DFT results

[r²SCAN] LiMo6S8 in R-3: spin polarisation of the current, negative for the minority spin = 0.0 %, lowest plasma frequency of any direction = 1.69 eV, highest plasma frequency of any direction = 2.01 eV, resistivity times mean free path = 33.7 10⁻¹⁶ Ω m², resistivity times mean free path, along the best axis = 28.0 10⁻¹⁶ Ω m², resistivity times mean free path, along the worst axis = 37.5 10⁻¹⁶ Ω m²